Calculated properties

fcc Cu Σ3(111)[1$\bar{1}$0] symmetrical tilt grain boundary with S solute, one solute per 0.66 nm² of boundary area by GGA-PBEsol (remark: only its sign in r2SCAN was checked against measurements) → effect of solute on work of separation, per solute atom, Rice-Wang (positive = cohesion-enhancing, negative = embrittling), ground-state solute site on either fracture surface -1.95 eV
Cl at the coincidence heterointerface formed by Ta-terminated trigonal Ta$_{2}$N(0001) and Cu(111), one solute per 0.72 nm² of interface, lattice-matched at 13:9 surface cells with a 13.9° twist, mismatch strain of -1.2% and -1.2% taken up by Ta$_{2}$N by RPBE (remark: the same calculation in r2SCAN missed its lab check; an idealized interface, with no sites tried inside the Ta2N; the conductor would break within itself first) → Rice-Wang change in cleavage work per impurity atom (negative when embrittling), impurity left on the Ta$_{2}$N side of the cleaved interface -4.35 eV
Ru impurity at the bcc-Mo Σ19(116)[1$\bar{1}$0] STGB, one solute per 0.61 nm² of boundary area by GGA-PBEsol (remark: only its sign in r2SCAN was checked against measurements) → Rice-Wang change in work of separation per solute atom, solute left in its as-cleaved position (negative if embrittling) 0.14 eV
Cl substituting for Si at the coincidence interface of tetragonal MoSi2(110) with Si-terminated 3C-SiC(111), one solute atom per 0.71 nm², matched at 4:9 surface cells, rotated by 0.1°, SiC strained by -2% and -2.3% by GGA-PBEsol (remark: the same calculation in r2SCAN missed its lab check; an idealized interface, with no sites tried inside the SiC; includes a transfer of charge that parted faces wouldn't have) → Rice-Wang change in cleavage work per impurity atom (negative when embrittling), impurity left on the SiC side of the cleaved interface -2.32 eV
S-doped Σ7 (321)[$\bar{1}$11] symmetric tilt grain boundary in fcc Rh, one solute per 0.81 nm² of boundary area by RPBE (remark: only its sign in r2SCAN was checked against measurements; a lower, rearranged form isn't counted) → Rice-Wang change in work of separation per solute atom, solute left in its as-cleaved position (negative if embrittling) -1.80 eV
copper atom replacing nickel at the Σ3 [1$\bar{1}$0](111) symmetric tilt grain boundary in NiAl of CsCl type, one solute per 0.57 nm² of boundary area by r²SCAN (remark: not checked against measurements) → effect of solute on work of separation, per solute atom, Rice-Wang (positive = cohesion-enhancing, negative = embrittling), ground-state solute site on either fracture surface -0.47 eV, ΔW$_{sep}$ per unit area with the solute on its preferred fracture surface, at the most stable site -0.13 J/m2, surface segregation energy from a substitutional site in bulk NiAl, solute at its most stable site on either fracture surface (negative if bound) -0.68 eV
W atom at the [1$\bar{2}$10]-axis symmetric tilt grain boundary on the (10$\bar{1}$2) plane of hcp Ru, one solute per 0.69 nm² of boundary area by RPBE (remark: only its sign in r2SCAN was checked against measurements) → effect of solute on work of separation, per solute atom, Rice-Wang (positive = cohesion-enhancing, negative = embrittling), ground-state solute site on either fracture surface -0.16 eV
P solute at the Σ9(114)[1$\bar{1}$0] STGB in fcc Ir, one solute per 1.25 nm² of boundary area by GGA-PBEsol (remark: only its sign in r2SCAN was checked against measurements; the parted cell's thin grains changed as it relaxed) → effect of solute on work of separation, per solute atom, Rice-Wang (positive = cohesion-enhancing, negative = embrittling), ground-state solute site on either fracture surface -1.70 eV
Cl substituting for Al at the Σ5 (310)[001] symmetric tilt grain boundary in θ-CuAl2, one solute atom per 0.91 nm² by GGA-PBEsol (remark: not checked against measurements) → effect of solute on work of separation, per solute atom, Rice-Wang (positive = cohesion-enhancing, negative = embrittling), ground-state solute site on either fracture surface -1.82 eV
Sb_Si at the (101) twin boundary of MnP-type NiSi, one solute per 1.01 nm² of boundary area by GGA-PBEsol (remark: not checked against measurements; the fracture surfaces are metastable) → effect of solute on work of separation, per solute atom, Rice-Wang (positive = cohesion-enhancing, negative = embrittling), ground-state solute site on either fracture surface -1.32 eV
interstitial H at the Σ3 (111)[1-10] symmetric tilt grain boundary in fluorite NiSi2, one solute atom per 0.88 nm² by RPBE (remark: not checked against measurements) → effect of solute on work of separation, per solute atom, Rice-Wang (positive = cohesion-enhancing, negative = embrittling), ground-state solute site on either fracture surface -0.47 eV
tantalum at the coincidence-lattice interface of ruthenium (0001) with the nitrogen-terminated (111) face of TiN, one solute per 1.01 nm² of interface, lattice-matched at 16:13 surface cells with a 13.9° twist, mismatch strain of 0.3% and 0.3% taken up by TiN by RPBE (remark: the same calculation in r2SCAN missed its lab check; an idealized interface, with no sites tried inside the TiN) → solute-induced change in the work of separation per solute atom in the Rice-Wang model, solute on the Ru side after fracture (negative = embrittling) 1.29 eV